When the reaction Ru(tmm)(CO)3 → Ru(tmm)(CO)2* + CO* (Ru(tmm)(CO)3 = tricarbonyl(trimethylenemethane)ruthenium) at a full inhibitor layer of 1-hexene (bound by BuCHCH2 → C6H11* + ½ H2; 2.7 per nm²) on bare Cu(111) (1.48 nm² cell) is calculated with r2SCAN+rVV10 (remark: not checked against measurements; the inhibitors move aside, over an unknown barrier; the top may be a constrained point on the way into the layer), the transition-state energy referenced to the reactants at infinite separation is 0.14 eV and the ΔE‡ shift of the TS level by the inhibitor (inhibited − uninhibited, best site on each) is 0.77 eV.
We ran HSE06-D3(BJ)//r2SCAN+rVV10 on the reaction O-H* + Ru(tmm)(CO)3 → O-Ru(CO)3(tmm·H)* (Ru(tmm)(CO)3 = tricarbonyl(trimethylenemethane)ruthenium) at a full inhibitor layer of octylphosphonic acid (bound by OctPO3H2 + OH* → PC8H18O3* + H2O; 4.1 per nm²), less one molecule per cell, on a-SiO$_{2}$ with a surface OH coverage of 4.1 per nm² (1.45 nm² cell) (remark: not checked against measurements; an unconfirmed saddle; one patch of a glass that a learned potential made; the reference layer relaxed to a lower form; the slab has a lower form) and found that its transition-state energy referenced to the reactants at infinite separation is 1.61 eV, its E$_{TS}$ − E$_{IS}$, with the adsorbed state as initial state (IS) is 2.15 eV and its ΔE‡ shift of the TS level by the inhibitor (inhibited − uninhibited, best site on each) is 1.49 eV.
When the reaction Si2Cl6 → SiCl3* + SiCl3* at a full inhibitor layer of butanethiol (bound by BuSH → C4H9S* + ½ H2; 5.6 per nm²), less one molecule per cell, on clean TiN(100) (1.78 nm² cell) is calculated with optB88-vdW//r2SCAN+rVV10 (remark: not checked against measurements; from a constrained structure, not a true saddle; the reference layer relaxed to a lower form), the transition-state energy referenced to the reactants at infinite separation is 2.83 eV, the E$_{TS}$ − E$_{IS}$, with the adsorbed state as initial state (IS) is 3.46 eV and the ΔE‡ shift of the TS level by the inhibitor (inhibited − uninhibited, best site on each) is 5.39 eV.
When the reaction O-H* + Ru(tmm)(CO)3 → O-Ru(CO)3(tmm·H)* (Ru(tmm)(CO)3 = tricarbonyl(trimethylenemethane)ruthenium) at a full inhibitor layer of butanethiol (bound by BuSH + OH* → C4H9S* + H2O; 4.1 per nm²), less one molecule per cell, on a-MoO$_{3}$ surface (4.1 OH nm⁻²) representing the native oxide of molybdenum (1.46 nm² cell) is calculated with optB88-vdW//r2SCAN+rVV10 (remark: not checked against measurements; from a constrained structure, not a true saddle; one patch of a glass that a learned potential made), the transition-state energy referenced to the reactants at infinite separation is 0.72 eV, the E$_{TS}$ − E$_{IS}$, with the adsorbed state as initial state (IS) is 1.78 eV and the ΔE‡ shift of the TS level by the inhibitor (inhibited − uninhibited, best site on each) is 0.72 eV.
When the reaction [C6H5O]* + Hf(NMe2)4 → NMe2* + [C6H5O]Hf(NMe2)3* (Hf(NMe2)4 = tetrakis(dimethylamido)hafnium) at a full inhibitor layer of phenol (bound by phenol → C6H5O* + ½ H2; 2.7 per nm²) on clean W(110) surface (1.48 nm² cell) is calculated with optB88-vdW//r2SCAN+rVV10 (remark: not checked against measurements; an unconfirmed saddle), the transition-state energy referenced to the reactants at infinite separation is 0.24 eV and the E$_{TS}$ − E$_{IS}$, with the adsorbed state as initial state (IS) is 1.42 eV.
When the reaction O-[C6H11]* + Ru(EtCp)2 → O-Ru(EtCp)* + [C6H11]EtCp (Ru(EtCp)2 = bis(ethylcyclopentadienyl)ruthenium) at a full inhibitor layer of 3-hexyne (bound by hexyne + H* → C6H11*; 2.8 per nm²) on native oxide of Co metal (wurtzite CoO(0001) model, 5.7 bridging OH groups per nm²) (1.40 nm² cell) is calculated with optB88-vdW//r2SCAN+rVV10 (remark: not checked against measurements; from a constrained structure, not a true saddle; this method nearly closes the oxide's gap), the transition-state energy referenced to the reactants at infinite separation is 5.55 eV and the E$_{TS}$ − E$_{IS}$, with the adsorbed state as initial state (IS) is 6.42 eV.
We ran HSE06-D3(BJ)//r2SCAN+rVV10 on the reaction [C6H6N]* + InMe3 → Me* + [C6H6N]InMe2 (InMe3 = trimethylindium) at a full inhibitor layer of aniline (bound by aniline + OH* → C6H6N* + H2O; 4.2 per nm²) on a-HfO$_{2}$ with a surface OH coverage of 6.7 per nm² (1.19 nm² cell) (remark: not checked against measurements; one patch of a glass that a learned potential made) and found that its transition-state energy referenced to the reactants at infinite separation is 1.17 eV, its E$_{TS}$ − E$_{IS}$, with the adsorbed state as initial state (IS) is 1.85 eV, its ΔE$_{r}$ for forming the adsorbed products from the non-interacting reactants is -0.23 eV and its overall reaction energy, separated reactants to separated products is 0.89 eV.
When the reaction [C8H17O3P]H* + MoO2Cl2 → [C8H17O3P]MoO2Cl* + HCl at a full inhibitor layer of octylphosphonic acid (bound by OctPO3H2 → OctPO3H2*; 4.5 per nm²), less one molecule per cell, on a-Al$_{2}$O$_{3}$ with a surface OH coverage of 7.2 per nm² (1.11 nm² cell) is calculated with ωB97M-V//r2SCAN+rVV10 (remark: not checked against measurements; from a constrained structure, not a true saddle; one patch of a glass that a learned potential made; the products lie above the transition state; the reference layer relaxed to a lower form; the slab has a lower form), the transition-state energy referenced to the reactants at infinite separation is -0.45 eV.
When the reaction [C4H9S]* + HfCl4 → Cl* + [C4H9S]HfCl3* at a full inhibitor layer of butanethiol (bound by BuSH → C4H9S* + ½ H2; 5.7 per nm²), less one molecule per cell, on ruthenium (0001) surface with an ordered (2×2) oxygen adlayer in hcp hollows at 1/4 monolayer coverage (1.76 nm² cell) is calculated with r2SCAN+rVV10 (remark: not checked against measurements; the reference layer relaxed to a lower form; the top may be a constrained point on the way into the layer), the transition-state energy referenced to the reactants at infinite separation is 1.41 eV.
When the reaction [C4H9S]* + Hf(NMe2)4 → NMe2* + [C4H9S]Hf(NMe2)3 (Hf(NMe2)4 = tetrakis(dimethylamido)hafnium) at a full inhibitor layer of butanethiol (bound by BuSH + OH* → C4H9S* + H2O; 5.8 per nm²) on hydroxylated h-La$_{2}$O$_{3}$(0001) with 10.0 OH nm⁻² (1.20 nm² cell) is calculated with optB88-vdW//r2SCAN+rVV10 (remark: not checked against measurements; from a constrained structure, not a true saddle; the slab has a lower form; the surface has many forms, and lower ones may exist), the transition-state energy referenced to the reactants at infinite separation is 9.16 eV and the E$_{TS}$ − E$_{IS}$, with the adsorbed state as initial state (IS) is 10.02 eV.
We ran rev-vdW-DF2//r2SCAN+rVV10 on the reaction [C6H6N]* + MoF6 → F* + [C6H6N]MoF5* at a full inhibitor layer of aniline (bound by aniline → C6H6N* + ½ H2; 2.6 per nm²) on clean Mo(110) surface (1.54 nm² cell) (remark: not checked against measurements) and found that its transition-state energy referenced to the reactants at infinite separation is -0.85 eV and its ΔE$_{r}$ for forming the adsorbed products from the non-interacting reactants is -1.21 eV.